Relaxed structures from a DFT study of Zr at the Σ9 (111)/(-1-15)[1-10] asymmetric tilt grain boundary in fcc Cu

They can include metastable forms and reference structures, such as a clean host or a free molecule. Learned potentials proposed many of the starting structures, and made any amorphous part.

A periodic cell (Cu215Zr), relaxed in r2SCAN with the first 36 atoms held:
216
Lattice="7.5851 0 0 0 13.1378 0 0 6.1468 25.0538" pbc="T T T"
Cu 1.896 10.55 0.314
Cu 4.425 10.55 0.314
Cu 6.953 10.55 0.314
Cu 0.632 3.901 0.611
Cu 3.16 3.901 0.611
Cu 5.689 3.901 0.611
Cu 0.632 8.397 0.719
Cu 3.16 8.397 0.719
Cu 5.689 8.397 0.719
Cu 0.632 12.744 0.746
Cu 3.16 12.744 0.746
Cu 5.689 12.744 0.746
Cu 1.896 1.789 0.836
Cu 4.425 1.789 0.836
Cu 6.953 1.789 0.836
Cu 1.896 6.117 0.781
Cu 4.425 6.117 0.781
Cu 6.953 6.117 0.781
Cu 0.632 15.671 23.063
Cu 3.16 15.671 23.063
Cu 5.689 15.671 23.063
Cu 1.896 9.427 23.231
Cu 4.425 9.427 23.231
Cu 6.953 9.427 23.231
Cu 0.632 18.055 23.549
Cu 3.16 18.055 23.549
Cu 5.689 18.055 23.549
Cu 0.632 11.553 23.761
Cu 3.16 11.553 23.761
Cu 5.689 11.553 23.761
Cu 0.632 7.413 23.896
Cu 3.16 7.413 23.896
Cu 5.689 7.413 23.896
Cu 1.896 13.727 23.872
Cu 4.425 13.727 23.872
Cu 6.953 13.727 23.872
Cu 0.636 9.921 2.612
Cu 3.164 9.923 2.615
Cu 5.693 9.922 2.615
Cu 0.635 1.096 2.837
Cu 3.163 1.096 2.839
Cu 5.692 1.096 2.84
Cu 1.901 3.308 2.781
Cu 4.43 3.308 2.781
Cu 6.956 3.307 2.781
Cu 0.636 5.463 2.798
Cu 3.162 5.462 2.792
Cu 5.694 5.462 2.792
Cu 1.9 7.692 2.751
Cu 4.428 7.689 2.751
Cu 6.957 7.691 2.751
Cu 4.428 12.05 2.752
Cu 1.899 12.05 2.751
Cu 6.956 12.051 2.752
Cu 1.905 9.189 4.74
Cu 4.433 9.19 4.737
Cu 6.962 9.189 4.74
Cu 4.434 4.777 4.842
Cu 0.641 6.981 4.793
Cu 3.167 6.98 4.791
Cu 5.7 6.98 4.79
Cu 0.641 11.345 4.789
Cu 3.168 11.35 4.796
Cu 5.698 11.35 4.796
Cu 0.642 2.587 4.857
Cu 3.171 2.587 4.861
Cu 5.697 2.588 4.863
Cu 1.905 4.771 4.854
Cu 6.961 4.771 4.854
Cu 1.905 13.533 4.854
Cu 4.433 13.532 4.858
Cu 6.962 13.531 4.855
Cu 1.905 6.272 6.845
Cu 4.435 6.28 6.832
Cu 6.964 6.273 6.846
Cu 0.643 8.464 6.824
Cu 3.17 8.467 6.819
Cu 5.7 8.468 6.818
Cu 1.908 1.873 6.928
Cu 4.436 1.874 6.944
Cu 6.964 1.873 6.93
Cu 0.642 4.049 6.915
Cu 3.181 4.056 6.911
Cu 5.689 4.055 6.913
Cu 1.906 10.633 6.859
Cu 4.435 10.638 6.859
Cu 6.964 10.633 6.859
Cu 0.644 12.823 6.873
Cu 3.169 12.834 6.884
Cu 5.701 12.833 6.884
Cu 0.645 5.563 8.872
Cu 3.194 5.577 8.859
Cu 5.683 5.578 8.859
Cu 1.912 7.761 8.895
Cu 4.439 7.772 8.886
Cu 6.967 7.763 8.896
Cu 0.647 9.896 8.944
Cu 3.176 9.9 8.942
Cu 5.702 9.9 8.942
Cu 1.913 12.113 8.887
Cu 4.442 12.132 8.891
Cu 6.97 12.113 8.886
Cu 1.93 3.338 9.008
Cu 4.438 3.315 9.048
Cu 6.945 3.339 9.011
Cu 0.65 14.306 8.998
Cu 3.169 14.322 9.012
Cu 5.713 14.322 9.01
Cu 1.964 4.949 10.85
Cu 4.44 4.844 10.899
Cu 6.916 4.948 10.853
Cu 0.649 7.11 10.928
Cu 3.194 7.121 10.924
Cu 5.689 7.122 10.925
Cu 0.654 11.395 10.883
Cu 3.191 11.384 10.88
Cu 5.699 11.384 10.879
Cu 1.947 13.53 11.011
Cu 6.942 13.528 11.009
Cu 4.446 13.574 11.006
Cu 1.917 9.296 11.17
Cu 4.446 9.299 11.182
Cu 6.974 9.298 11.17
Cu 3.237 15.815 11.466
Cu 5.644 15.82 11.48
Zr 0.648 15.884 11.466
Cu 0.644 5.455 12.835
Cu 3.172 5.485 12.854
Cu 5.702 5.485 12.855
Cu 1.919 11.819 12.899
Cu 4.443 11.836 12.893
Cu 6.967 11.818 12.898
Cu 1.908 7.679 13.015
Cu 4.436 7.68 13.022
Cu 6.966 7.68 13.014
Cu 1.96 14.317 13.302
Cu 4.444 14.344 13.28
Cu 6.928 14.312 13.302
Cu 0.649 9.808 13.582
Cu 3.18 9.815 13.591
Cu 5.703 9.814 13.59
Cu 4.439 3.591 13.818
Cu 1.933 3.595 13.879
Cu 6.947 3.595 13.878
Cu 1.9 6.042 14.85
Cu 6.968 6.043 14.85
Cu 0.65 12.699 14.756
Cu 3.19 12.685 14.777
Cu 5.692 12.684 14.776
Cu 4.433 6.04 14.85
Cu 1.915 8.44 15.328
Cu 4.443 8.443 15.334
Cu 6.972 8.44 15.328
Cu 0.648 15.093 15.319
Cu 3.189 15.091 15.347
Cu 5.694 15.09 15.347
Cu 1.907 10.836 15.768
Cu 4.437 10.825 15.794
Cu 6.967 10.837 15.767
Cu 0.641 4.31 16.023
Cu 3.178 4.311 16.024
Cu 5.691 4.31 16.023
Cu 0.644 6.83 16.829
Cu 3.173 6.826 16.825
Cu 5.7 6.827 16.825
Cu 1.908 13.394 16.753
Cu 4.438 13.395 16.768
Cu 6.969 13.394 16.752
Cu 0.644 9.233 17.356
Cu 3.168 9.227 17.362
Cu 5.705 9.228 17.36
Cu 1.905 15.795 17.405
Cu 4.434 15.801 17.42
Cu 6.964 15.795 17.404
Cu 0.639 11.607 17.905
Cu 3.164 11.607 17.906
Cu 5.698 11.606 17.906
Cu 1.905 5.093 18.055
Cu 4.432 5.098 18.067
Cu 6.958 5.093 18.055
Cu 0.641 14.129 18.796
Cu 3.168 14.131 18.799
Cu 5.699 14.132 18.799
Cu 1.905 7.586 18.878
Cu 4.435 7.589 18.876
Cu 6.964 7.586 18.878
Cu 1.9 9.959 19.426
Cu 4.429 9.959 19.426
Cu 6.959 9.958 19.426
Cu 0.638 16.561 19.441
Cu 3.165 16.562 19.444
Cu 5.697 16.563 19.444
Cu 1.9 12.357 19.947
Cu 4.429 12.357 19.947
Cu 6.957 12.357 19.946
Cu 0.636 5.823 20.079
Cu 3.163 5.83 20.082
Cu 5.695 5.831 20.082
Cu 1.902 14.932 20.854
Cu 4.431 14.933 20.855
Cu 6.96 14.933 20.854
Cu 0.637 8.363 21.017
Cu 3.166 8.361 21.019
Cu 5.694 8.361 21.019
Cu 0.63 10.749 21.457
Cu 3.158 10.747 21.457
Cu 5.688 10.747 21.456
Cu 1.898 17.269 21.518
Cu 4.426 17.271 21.516
Cu 6.954 17.27 21.518
Cu 0.637 13.147 21.898
Cu 3.165 13.147 21.898
Cu 5.695 13.146 21.898
Cu 1.896 6.523 22.057
Cu 4.426 6.523 22.058
Cu 6.956 6.524 22.057

A periodic cell (Cu215Zr), relaxed in r2SCAN with the first 36 atoms held:
216
Lattice="7.5851 0 0 0 13.1378 0 0 6.1468 25.0538" pbc="T T T"
Cu 1.896 10.55 0.314
Cu 4.425 10.55 0.314
Cu 6.953 10.55 0.314
Cu 0.632 3.901 0.611
Cu 3.16 3.901 0.611
Cu 5.689 3.901 0.611
Cu 0.632 8.397 0.719
Cu 3.16 8.397 0.719
Cu 5.689 8.397 0.719
Cu 0.632 12.744 0.746
Cu 3.16 12.744 0.746
Cu 5.689 12.744 0.746
Cu 1.896 1.789 0.836
Cu 4.425 1.789 0.836
Cu 6.953 1.789 0.836
Cu 1.896 6.117 0.781
Cu 4.425 6.117 0.781
Cu 6.953 6.117 0.781
Cu 0.632 15.671 23.063
Cu 3.16 15.671 23.063
Cu 5.689 15.671 23.063
Cu 1.896 9.427 23.231
Cu 4.425 9.427 23.231
Cu 6.953 9.427 23.231
Cu 0.632 18.055 23.549
Cu 3.16 18.055 23.549
Cu 5.689 18.055 23.549
Cu 0.632 11.553 23.761
Cu 3.16 11.553 23.761
Cu 5.689 11.553 23.761
Cu 0.632 7.413 23.896
Cu 3.16 7.413 23.896
Cu 5.689 7.413 23.896
Cu 1.896 13.727 23.872
Cu 4.425 13.727 23.872
Cu 6.953 13.727 23.872
Cu 0.636 9.907 2.611
Cu 3.165 9.906 2.611
Cu 5.693 9.907 2.616
Cu 1.899 12.037 2.735
Cu 4.427 12.037 2.734
Cu 6.956 12.038 2.735
Cu 0.635 1.091 2.827
Cu 3.164 1.09 2.826
Cu 5.692 1.091 2.828
Cu 1.902 3.302 2.782
Cu 4.43 3.303 2.781
Cu 6.958 3.303 2.781
Cu 0.637 5.45 2.803
Cu 3.163 5.45 2.802
Cu 5.693 5.452 2.804
Cu 1.9 7.671 2.758
Cu 4.428 7.672 2.756
Cu 6.958 7.672 2.756
Cu 1.906 9.162 4.73
Cu 4.434 9.163 4.733
Cu 6.963 9.163 4.733
Cu 0.64 6.948 4.812
Cu 3.17 6.948 4.812
Cu 5.698 6.952 4.809
Cu 0.64 11.327 4.765
Cu 3.169 11.327 4.765
Cu 5.697 11.332 4.77
Cu 1.905 13.52 4.825
Cu 4.433 13.52 4.827
Cu 6.961 13.52 4.828
Cu 0.64 2.579 4.854
Cu 3.171 2.579 4.852
Cu 5.698 2.582 4.853
Cu 1.905 4.75 4.874
Cu 4.432 4.755 4.873
Cu 6.962 4.754 4.874
Cu 0.642 8.43 6.812
Cu 3.173 8.43 6.812
Cu 5.7 8.434 6.817
Cu 1.907 10.603 6.82
Cu 4.435 10.608 6.824
Cu 6.963 10.608 6.824
Cu 0.643 12.805 6.829
Cu 3.173 12.805 6.828
Cu 5.7 12.815 6.838
Cu 1.908 1.856 6.903
Cu 4.438 1.86 6.904
Cu 6.961 1.86 6.905
Cu 1.906 6.229 6.884
Cu 4.441 6.235 6.888
Cu 6.957 6.235 6.888
Cu 0.64 4.027 6.954
Cu 3.173 4.026 6.953
Cu 5.7 4.032 6.953
Cu 1.913 12.091 8.82
Cu 4.444 12.1 8.831
Cu 6.966 12.1 8.83
Cu 0.638 5.523 8.944
Cu 3.183 5.523 8.942
Cu 1.913 7.73 8.881
Cu 4.448 7.732 8.892
Cu 6.964 7.733 8.892
Cu 0.648 9.872 8.896
Cu 3.176 9.872 8.895
Cu 5.704 9.879 8.904
Cu 0.643 14.279 8.929
Cu 3.182 14.278 8.928
Cu 1.911 3.293 9.046
Cu 5.704 5.51 8.972
Cu 5.705 14.295 8.954
Cu 4.445 3.288 9.056
Cu 6.962 3.288 9.059
Cu 0.64 11.398 10.802
Cu 3.191 11.397 10.802
Cu 5.708 11.392 10.825
Cu 0.655 7.116 10.912
Cu 3.179 7.118 10.911
Cu 5.71 7.083 10.936
Cu 1.918 13.522 10.908
Cu 4.455 13.556 10.947
Cu 6.962 13.555 10.945
Cu 1.915 4.801 10.971
Cu 4.432 4.752 11.009
Cu 6.983 4.75 11.013
Cu 1.917 9.317 11.109
Cu 4.445 9.298 11.092
Cu 6.974 9.299 11.095
Cu 0.647 15.69 11.234
Cu 3.178 15.69 11.228
Cu 5.705 15.741 11.373
Cu 1.914 11.743 12.798
Cu 4.437 11.89 12.81
Cu 6.975 11.888 12.809
Cu 0.607 5.731 12.861
Cu 3.213 5.735 12.857
Cu 5.703 5.66 12.88
Cu 1.909 7.852 13.033
Cu 4.458 7.86 13.034
Cu 6.945 7.859 13.035
Cu 1.901 14.147 13.184
Cu 4.407 14.438 13.203
Cu 6.989 14.432 13.203
Zr 1.917 3.554 13.522
Cu 0.631 9.924 13.728
Cu 3.195 9.922 13.727
Cu 5.705 9.966 13.709
Cu 4.504 3.706 13.773
Cu 6.908 3.7 13.767
Cu 0.642 12.658 14.706
Cu 3.179 12.661 14.705
Cu 5.703 12.733 14.686
Cu 1.911 6.122 14.877
Cu 4.435 6.115 14.883
Cu 6.969 6.115 14.884
Cu 0.621 15.059 15.292
Cu 3.192 15.061 15.297
Cu 5.699 15.129 15.274
Cu 1.914 8.499 15.387
Cu 4.447 8.497 15.383
Cu 6.965 8.497 15.384
Cu 1.909 10.885 15.857
Cu 4.446 10.897 15.852
Cu 6.955 10.897 15.852
Cu 0.634 4.313 15.976
Cu 3.184 4.315 15.979
Cu 5.702 4.339 16.003
Cu 1.908 13.387 16.712
Cu 4.449 13.385 16.722
Cu 6.949 13.385 16.721
Cu 0.647 6.858 16.863
Cu 3.174 6.858 16.864
Cu 5.702 6.859 16.86
Cu 0.642 9.255 17.406
Cu 3.175 9.255 17.407
Cu 5.7 9.259 17.411
Cu 1.906 15.8 17.353
Cu 4.439 15.801 17.374
Cu 6.96 15.8 17.373
Cu 0.637 11.641 17.942
Cu 3.168 11.64 17.942
Cu 1.905 5.091 18.029
Cu 4.436 5.099 18.049
Cu 6.96 5.098 18.049
Cu 5.695 11.631 17.962
Cu 0.642 14.138 18.76
Cu 3.167 14.139 18.761
Cu 5.698 14.14 18.77
Cu 1.907 7.603 18.914
Cu 4.438 7.6 18.913
Cu 6.962 7.601 18.912
Cu 0.641 16.559 19.414
Cu 3.164 16.559 19.414
Cu 5.696 16.564 19.421
Cu 1.9 9.983 19.453
Cu 4.426 9.977 19.46
Cu 6.961 9.978 19.458
Cu 1.9 12.388 19.966
Cu 4.426 12.388 19.967
Cu 6.959 12.388 19.966
Cu 0.638 5.819 20.07
Cu 3.163 5.818 20.069
Cu 5.694 5.824 20.083
Cu 1.903 14.935 20.831
Cu 4.43 14.937 20.833
Cu 6.96 14.937 20.833
Cu 0.639 8.374 21.044
Cu 3.164 8.374 21.043
Cu 5.694 8.377 21.045
Cu 0.631 10.767 21.468
Cu 3.157 10.767 21.468
Cu 5.687 10.768 21.468
Cu 1.897 17.264 21.509
Cu 4.426 17.266 21.509
Cu 6.955 17.266 21.508
Cu 0.637 13.168 21.908
Cu 3.165 13.168 21.908
Cu 5.694 13.168 21.908
Cu 1.897 6.516 22.052
Cu 4.423 6.521 22.052
Cu 6.957 6.521 22.052

A periodic cell (Cu215Zr), relaxed in r2SCAN with the first 36 atoms held:
216
Lattice="7.5851 0 0 0 13.1378 0 0 6.1468 25.0538" pbc="T T T"
Cu 1.896 10.55 0.314
Cu 4.425 10.55 0.314
Cu 6.953 10.55 0.314
Cu 0.632 3.901 0.611
Cu 3.16 3.901 0.611
Cu 5.689 3.901 0.611
Cu 0.632 8.397 0.719
Cu 3.16 8.397 0.719
Cu 5.689 8.397 0.719
Cu 0.632 12.744 0.746
Cu 3.16 12.744 0.746
Cu 5.689 12.744 0.746
Cu 1.896 1.789 0.836
Cu 4.425 1.789 0.836
Cu 6.953 1.789 0.836
Cu 1.896 6.117 0.781
Cu 4.425 6.117 0.781
Cu 6.953 6.117 0.781
Cu 0.632 15.671 23.063
Cu 3.16 15.671 23.063
Cu 5.689 15.671 23.063
Cu 1.896 9.427 23.231
Cu 4.425 9.427 23.231
Cu 6.953 9.427 23.231
Cu 0.632 18.055 23.549
Cu 3.16 18.055 23.549
Cu 5.689 18.055 23.549
Cu 0.632 11.553 23.761
Cu 3.16 11.553 23.761
Cu 5.689 11.553 23.761
Cu 0.632 7.413 23.896
Cu 3.16 7.413 23.896
Cu 5.689 7.413 23.896
Cu 1.896 13.727 23.872
Cu 4.425 13.727 23.872
Cu 6.953 13.727 23.872
Cu 0.633 9.906 2.613
Cu 3.162 9.907 2.612
Cu 5.691 9.907 2.611
Cu 1.898 12.042 2.728
Cu 4.424 12.041 2.722
Cu 6.957 12.041 2.723
Cu 0.635 1.103 2.819
Cu 3.164 1.103 2.819
Cu 5.691 1.101 2.817
Cu 1.901 3.311 2.781
Cu 4.429 3.313 2.784
Cu 6.958 3.313 2.785
Cu 0.635 5.457 2.816
Cu 3.164 5.458 2.814
Cu 5.692 5.457 2.815
Cu 1.899 7.673 2.761
Cu 4.427 7.672 2.763
Cu 6.956 7.673 2.763
Cu 1.904 9.164 4.735
Cu 4.433 9.164 4.737
Cu 6.959 9.164 4.738
Cu 5.696 11.34 4.737
Cu 0.64 6.956 4.827
Cu 3.168 6.956 4.826
Cu 5.697 6.956 4.829
Cu 0.64 11.336 4.751
Cu 3.166 11.336 4.751
Cu 1.903 13.538 4.804
Cu 4.43 13.535 4.803
Cu 6.961 13.536 4.802
Cu 0.641 2.593 4.856
Cu 3.168 2.593 4.856
Cu 5.697 2.594 4.853
Cu 1.904 4.757 4.887
Cu 4.432 4.763 4.897
Cu 6.96 4.763 4.898
Cu 0.64 8.44 6.833
Cu 3.169 8.44 6.831
Cu 5.697 8.438 6.843
Cu 1.904 10.617 6.803
Cu 4.438 10.626 6.787
Cu 6.955 10.625 6.788
Cu 0.644 12.83 6.792
Cu 3.166 12.828 6.792
Cu 5.698 12.832 6.781
Cu 1.906 1.874 6.905
Cu 4.433 1.877 6.899
Cu 6.964 1.878 6.899
Cu 1.905 6.239 6.9
Cu 4.431 6.25 6.917
Cu 6.962 6.251 6.918
Cu 0.642 4.032 6.983
Cu 3.169 4.033 6.984
Cu 5.698 4.037 6.987
Cu 1.909 12.136 8.779
Cu 4.45 12.15 8.762
Cu 6.954 12.152 8.761
Cu 1.91 7.742 8.928
Cu 4.428 7.764 8.946
Cu 6.974 7.765 8.945
Cu 0.626 9.927 8.877
Cu 3.185 9.926 8.876
Cu 5.698 9.926 8.872
Cu 0.644 14.298 8.923
Cu 3.175 14.298 8.922
Cu 5.702 14.305 8.911
Cu 0.645 5.516 8.961
Cu 3.173 5.518 8.963
Cu 5.701 5.54 8.971
Cu 1.909 3.273 9.117
Cu 4.439 3.281 9.116
Cu 6.964 3.28 9.116
Cu 0.606 11.587 10.734
Cu 3.22 11.587 10.733
Cu 5.706 11.52 10.757
Cu 1.911 13.694 10.943
Cu 4.457 13.704 10.938
Cu 6.949 13.705 10.939
Cu 1.912 4.796 10.999
Cu 4.451 4.792 11.002
Cu 6.955 4.791 11.002
Cu 0.628 7.017 10.98
Cu 3.197 7.022 10.982
Cu 5.704 7.091 10.976
Cu 4.502 9.366 11.089
Cu 6.903 9.363 11.086
Zr 1.909 9.388 11.326
Cu 0.645 15.828 11.523
Cu 3.176 15.824 11.521
Cu 5.703 15.826 11.542
Cu 4.435 11.811 12.78
Cu 6.979 11.812 12.782
Cu 1.913 11.861 12.768
Cu 0.642 5.527 12.937
Cu 3.174 5.528 12.937
Cu 5.7 5.591 12.922
Cu 4.407 7.827 13.027
Cu 6.993 7.823 13.027
Cu 1.905 7.65 13.207
Cu 4.44 14.314 13.246
Cu 6.977 14.315 13.247
Cu 1.917 14.334 13.251
Cu 5.71 9.913 13.729
Cu 1.908 3.586 13.78
Cu 4.444 3.589 13.754
Cu 6.957 3.59 13.755
Cu 0.66 9.939 13.829
Cu 3.176 9.939 13.826
Cu 0.652 12.641 14.696
Cu 3.176 12.641 14.696
Cu 5.706 12.645 14.681
Cu 4.434 6.105 14.899
Cu 6.963 6.103 14.899
Cu 1.907 6.023 14.972
Cu 0.644 15.06 15.282
Cu 3.179 15.06 15.283
Cu 5.704 15.077 15.28
Cu 1.92 8.462 15.449
Cu 4.461 8.474 15.4
Cu 6.967 8.474 15.4
Cu 1.912 10.88 15.906
Cu 4.45 10.877 15.889
Cu 6.959 10.876 15.889
Cu 0.618 4.264 15.963
Cu 3.192 4.265 15.961
Cu 5.697 4.296 15.958
Cu 1.91 13.375 16.709
Cu 4.443 13.371 16.703
Cu 6.962 13.371 16.702
Cu 0.636 6.844 16.89
Cu 3.185 6.844 16.891
Cu 5.703 6.842 16.883
Cu 0.64 9.248 17.428
Cu 3.184 9.248 17.429
Cu 5.704 9.245 17.43
Cu 1.906 15.78 17.36
Cu 4.439 15.775 17.367
Cu 6.957 15.775 17.366
Cu 1.904 5.065 18.014
Cu 4.433 5.066 18.028
Cu 6.959 5.065 18.028
Cu 0.638 11.639 17.964
Cu 3.173 11.638 17.964
Cu 5.698 11.637 17.972
Cu 0.641 14.125 18.759
Cu 3.17 14.125 18.759
Cu 5.699 14.122 18.763
Cu 1.907 7.594 18.926
Cu 4.438 7.593 18.931
Cu 6.962 7.593 18.931
Cu 0.639 16.545 19.414
Cu 3.165 16.546 19.414
Cu 5.695 16.545 19.417
Cu 1.903 9.974 19.468
Cu 4.432 9.974 19.471
Cu 6.961 9.974 19.47
Cu 1.902 12.383 19.974
Cu 4.428 12.385 19.979
Cu 6.961 12.385 19.979
Cu 0.638 5.803 20.061
Cu 3.163 5.803 20.062
Cu 5.693 5.802 20.067
Cu 1.903 14.929 20.831
Cu 4.432 14.927 20.832
Cu 6.96 14.927 20.832
Cu 0.639 8.371 21.055
Cu 3.166 8.37 21.055
Cu 5.695 8.372 21.058
Cu 0.633 10.765 21.474
Cu 3.16 10.765 21.474
Cu 5.69 10.766 21.472
Cu 1.897 17.259 21.506
Cu 4.425 17.257 21.507
Cu 6.955 17.257 21.506
Cu 0.639 13.166 21.913
Cu 3.165 13.166 21.913
Cu 5.694 13.165 21.913
Cu 1.897 6.511 22.048
Cu 4.425 6.51 22.048
Cu 6.955 6.51 22.047

A periodic cell (Cu215Zr), relaxed in r2SCAN with the first 36 atoms held:
216
Lattice="7.5851 0 0 0 13.1378 0 0 6.1468 25.0538" pbc="T T T"
Cu 1.896 10.55 0.314
Cu 4.425 10.55 0.314
Cu 6.953 10.55 0.314
Cu 0.632 3.901 0.611
Cu 3.16 3.901 0.611
Cu 5.689 3.901 0.611
Cu 0.632 8.397 0.719
Cu 3.16 8.397 0.719
Cu 5.689 8.397 0.719
Cu 0.632 12.744 0.746
Cu 3.16 12.744 0.746
Cu 5.689 12.744 0.746
Cu 1.896 1.789 0.836
Cu 4.425 1.789 0.836
Cu 6.953 1.789 0.836
Cu 1.896 6.117 0.781
Cu 4.425 6.117 0.781
Cu 6.953 6.117 0.781
Cu 0.632 15.671 23.063
Cu 3.16 15.671 23.063
Cu 5.689 15.671 23.063
Cu 1.896 9.427 23.231
Cu 4.425 9.427 23.231
Cu 6.953 9.427 23.231
Cu 0.632 18.055 23.549
Cu 3.16 18.055 23.549
Cu 5.689 18.055 23.549
Cu 0.632 11.553 23.761
Cu 3.16 11.553 23.761
Cu 5.689 11.553 23.761
Cu 0.632 7.413 23.896
Cu 3.16 7.413 23.896
Cu 5.689 7.413 23.896
Cu 1.896 13.727 23.872
Cu 4.425 13.727 23.872
Cu 6.953 13.727 23.872
Cu 0.636 9.9 2.618
Cu 3.164 9.901 2.615
Cu 5.693 9.901 2.615
Cu 1.898 12.03 2.735
Cu 4.428 12.032 2.736
Cu 6.957 12.03 2.735
Cu 0.635 1.083 2.831
Cu 3.163 1.083 2.828
Cu 5.693 1.083 2.828
Cu 1.902 3.295 2.781
Cu 4.43 3.297 2.783
Cu 6.958 3.295 2.782
Cu 0.636 5.443 2.804
Cu 3.164 5.444 2.802
Cu 5.693 5.445 2.802
Cu 1.9 7.667 2.756
Cu 4.429 7.666 2.756
Cu 6.957 7.667 2.756
Cu 1.905 9.153 4.736
Cu 4.434 9.154 4.732
Cu 6.961 9.153 4.737
Cu 0.641 6.941 4.808
Cu 3.169 6.939 4.807
Cu 5.698 6.94 4.808
Cu 0.64 11.317 4.773
Cu 3.166 11.32 4.769
Cu 5.698 11.32 4.769
Cu 1.906 13.506 4.832
Cu 4.432 13.508 4.83
Cu 6.96 13.505 4.832
Cu 0.642 2.568 4.853
Cu 3.171 2.567 4.853
Cu 5.698 2.567 4.853
Cu 1.905 4.738 4.873
Cu 4.433 4.742 4.874
Cu 6.962 4.737 4.873
Cu 0.643 8.419 6.818
Cu 3.172 8.418 6.812
Cu 5.698 8.418 6.813
Cu 1.907 10.595 6.832
Cu 4.435 10.598 6.82
Cu 6.962 10.596 6.832
Cu 0.643 12.788 6.841
Cu 3.174 12.791 6.844
Cu 5.697 12.791 6.844
Cu 1.91 1.843 6.9
Cu 4.436 1.843 6.905
Cu 6.962 1.843 6.9
Cu 1.906 6.216 6.874
Cu 4.435 6.222 6.88
Cu 6.964 6.216 6.874
Cu 0.642 4.004 6.963
Cu 3.171 4.005 6.957
Cu 5.699 4.004 6.957
Cu 0.647 5.5 8.932
Cu 3.174 5.494 8.924
Cu 5.704 5.493 8.924
Cu 1.915 7.709 8.882
Cu 4.44 7.719 8.896
Cu 6.965 7.71 8.883
Cu 0.647 9.876 8.907
Cu 3.18 9.866 8.89
Cu 5.696 9.866 8.891
Cu 1.91 12.089 8.855
Cu 4.441 12.079 8.856
Cu 6.97 12.09 8.855
Cu 0.648 14.27 8.909
Cu 3.184 14.265 8.931
Cu 5.697 14.266 8.932
Cu 1.913 3.252 9.088
Cu 4.439 3.251 9.084
Cu 6.967 3.251 9.09
Cu 3.179 11.366 10.834
Cu 5.712 11.364 10.836
Cu 0.653 7.05 10.93
Cu 3.189 7.027 10.919
Cu 5.699 7.026 10.918
Cu 0.651 11.392 10.874
Cu 1.907 13.648 10.914
Cu 6.979 13.646 10.914
Cu 1.915 4.79 10.958
Cu 4.441 4.774 10.954
Cu 6.97 4.792 10.959
Cu 1.932 9.227 11.041
Cu 6.957 9.226 11.041
Cu 4.443 13.575 10.952
Cu 4.445 9.249 11.1
Cu 0.65 15.816 11.436
Cu 3.184 15.79 11.441
Cu 5.702 15.792 11.442
Cu 4.443 11.888 12.837
Cu 2.014 12.096 12.773
Cu 6.87 12.097 12.776
Cu 0.645 5.547 12.88
Cu 3.186 5.515 12.88
Cu 5.688 5.515 12.879
Cu 1.955 7.7 13
Cu 4.44 7.724 13.011
Cu 6.926 7.698 12.998
Cu 4.45 14.357 13.23
Cu 1.917 14.46 13.23
Cu 6.983 14.462 13.23
Zr 0.648 10.013 13.473
Cu 3.229 9.894 13.586
Cu 5.652 9.892 13.59
Cu 4.436 3.593 13.771
Cu 1.903 3.653 13.805
Cu 6.969 3.656 13.805
Cu 0.652 12.73 14.698
Cu 3.182 12.723 14.741
Cu 5.705 12.723 14.743
Cu 1.909 6.092 14.869
Cu 4.435 6.088 14.871
Cu 6.959 6.09 14.867
Cu 1.944 8.484 15.349
Cu 4.438 8.488 15.345
Cu 6.935 8.479 15.348
Cu 0.649 15.13 15.305
Cu 3.178 15.114 15.297
Cu 5.706 15.114 15.297
Cu 4.44 10.884 15.818
Cu 1.926 10.904 15.858
Cu 6.955 10.902 15.859
Cu 0.642 4.335 15.993
Cu 3.171 4.321 15.98
Cu 5.697 4.322 15.981
Cu 1.907 13.414 16.732
Cu 4.44 13.411 16.734
Cu 6.975 13.413 16.732
Cu 0.644 6.865 16.836
Cu 3.181 6.849 16.853
Cu 5.689 6.849 16.852
Cu 0.644 9.265 17.362
Cu 3.18 9.259 17.388
Cu 5.696 9.258 17.388
Cu 1.909 15.812 17.384
Cu 4.436 15.813 17.382
Cu 6.963 15.811 17.383
Cu 0.641 11.649 17.944
Cu 3.178 11.648 17.946
Cu 5.69 11.647 17.945
Cu 1.903 5.104 18.035
Cu 4.431 5.089 18.045
Cu 6.96 5.105 18.035
Cu 0.643 14.149 18.783
Cu 3.173 14.146 18.779
Cu 5.699 14.146 18.779
Cu 1.903 7.607 18.888
Cu 4.434 7.607 18.9
Cu 6.965 7.606 18.887
Cu 1.899 9.979 19.436
Cu 4.43 9.984 19.448
Cu 6.961 9.979 19.436
Cu 0.638 16.574 19.425
Cu 3.164 16.569 19.429
Cu 5.698 16.569 19.428
Cu 1.904 12.384 19.961
Cu 4.431 12.39 19.974
Cu 6.957 12.384 19.962
Cu 0.635 5.833 20.07
Cu 3.162 5.832 20.069
Cu 5.694 5.832 20.069
Cu 1.902 14.941 20.843
Cu 4.432 14.943 20.841
Cu 6.962 14.941 20.843
Cu 0.637 8.373 21.028
Cu 3.164 8.376 21.031
Cu 5.695 8.376 21.03
Cu 0.63 10.761 21.462
Cu 3.156 10.765 21.464
Cu 5.69 10.765 21.463
Cu 1.896 17.274 21.511
Cu 4.426 17.274 21.512
Cu 6.955 17.273 21.511
Cu 0.638 13.161 21.905
Cu 3.164 13.168 21.907
Cu 5.697 13.168 21.907
Cu 1.897 6.525 22.052
Cu 4.425 6.525 22.052
Cu 6.953 6.525 22.052
